crystal, case, method, remark, result
gaseous GaCl2(OH)⁻, "doublet, anion of: dichloro(hydroxo)gallium", ωB97X-D3(BJ), -, zero-point energy EZP 0.408 eV; lowest harmonic vibrational frequency 101 1/cm; highest harmonic frequency ω_max 3877 1/cm
low-density amorphous structure of InGaZnO4 at 5.24 grams per cubic centimetre, "O atom (bonded to 4 In; 2.85 Å from the defect) at interstitial H (charge -1; as H on metal; nearest metals Ga at 1.6 Å, Zn at 1.7 Å, In at 3.3 Å, Ga at 3.4 Å and In at 3.4 Å)", HSE06 on r²SCAN geometries, such values missed their lab check; a learned potential made the glass; usually not the lowest form at this charge, ¹⁷O NMR quadrupolar coupling parameter C_Q 2.15 MHz
cassiterite (SnO2), "Mg substituting for Sn (Mg_Sn), -2 charge state, 1 × 10²⁰ defects per cm³, excluding phonon scattering by free carriers", r²SCAN + T-matrix and Boltzmann transport, this method missed its lab check on dopants that give free carriers; the defect's scattering is probably a little low, lattice thermal conductivity perpendicular to the c axis at 300 K 33.2 W/m-K; phonon thermal conductivity parallel to the c-axis at T = 300 K 45.9 W/m-K
amorphous Ta2O5 with 4.7 OH/nm², "dimethylbis(methylcyclopentadienyl)hafnium adsorbed, cell footprint 1.27 nm², gas pressure set to 10 Pa", transition-state theory on HSE06-D3(BJ)//r²SCAN+rVV10, not checked against measurements; one patch of a glass that a learned potential made; the slab has a lower form, "log10 of the equilibrium fractional coverage by the intact molecule at 250 °C, ignoring reactions -0.1"